First-principles data

r2SCAN+rVV10//rev-vdW-DF2 predicts that CH3C(C)C(C)(CH3)O on the (0001) surface of ruthenium (remark: the same calculation in rev-vdW-DF2 missed its lab check) has a formation energy w.r.t. CH4(g) + H2O(g) + H2(g) of 5.63 eV.